Calculated properties

With r²SCAN, we obtain for monoclinic GaZn7Ag4Mg4 in C2 (large pair separation) a minimum distance between the two gallium atoms of 4.886 Å. Calculations on Pt8GaCu7 in P2/m (far pair) with r²SCAN yield a minimum distance between the two gallium atoms of 5.293 Å. Calculations on tetragonal ordered PdAl0.875Ga0.125 in I4/mmm (dopants on nearby sites) with r²SCAN yield a minimum distance between the two gallium atoms of 3.082 Å. Calculations on Mg2GaHg5Te8 in P1 (close pair) with r²SCAN yield a minimum distance between the two gallium atoms of 4.846 Å. Calculations on Hf4Ti4Al15Ga in Cm (far pair) with r²SCAN yield a minimum distance between the two gallium atoms of 5.181 Å. Calculations on monoclinic ordered Ge1.5Si15.5Ga in Cm (dopants on nearby sites) with r²SCAN yield a minimum distance between the two gallium atoms of 2.452 Å. With r²SCAN, we obtain for triclinic GaAl11Cu6Ir6 in P1 (intermediate pair) a minimum distance between the two gallium atoms of 4.227 Å. With GGA-PBEsol, we obtain for triclinic Pb7GaS4Te4 in P1 (large pair separation) a minimum distance between the two gallium atoms of 5.049 Å. With r²SCAN, we obtain for monoclinic GaAl5Pt8Ca4Si2 in C2 (dopants on nearby sites) a minimum distance between the two gallium atoms of 4.139 Å. Calculations on monoclinic GaCo12Zr2Si6 in Pm (large pair separation) with r²SCAN yield a minimum distance between the two gallium atoms of 4.843 Å.